Calculated properties

We ran HSE06 on wurtzite AlN with Y on 16.7% of the cation sites, with the dopants filling adjacent basal planes in turn (stress-free, Al40Y8N48 cell) (remark: not checked against measurements) and found that its a is 3.208 Å and its unit-cell edge c is 5.161 Å.